Simulation summary

| Compound | Symmetry | Case | Theory | Result |
|---|---|---|---|---|
| Mg8Cu2AlZn | P422 | under uniaxial strain of +1% in the [001] direction, other dimensions fixed | LDA | DOS within ~0.4 eV of EF 0.368 states/eV per atom |
| CsNaIn2Si2 | P4mm | - | PBEsol | compression modulus 21 GPa |
| ZrV2C | Cmcm | on the lattice of NbV2C | HSE06 | calculated band gap Eg 0.00 eV |
| BaSrMg4In2Ga2 | Amm2 | - | PBEsol | atomic volume 26.2 A^3/atom |
| La3Y2LuSb3P3 | Cm | - | PBEsol | atomic volume 27.1 A^3/atom |
| potassium fluoroselenite (KSeO2F) | P2_1/m | ε_[100] = -0.8%, uniaxial | MN15 | calculated band gap Eg 7.18 eV |
| MgHgS2 | R-3m | biaxially strained by -0.5% in the (0001) plane | PBEsol | atomic volume 23.7 A^3/atom |
| Cu2HgSiS4 | I-42m | - | LDA | lowest ω_opt(Γ) (< 0 if imaginary) 45.92 1/cm |